r²SCAN+D3(BJ)-ATM run on SSe5Sn2Ta (Cm) finished: formation energy = -0.61 eV atom⁻¹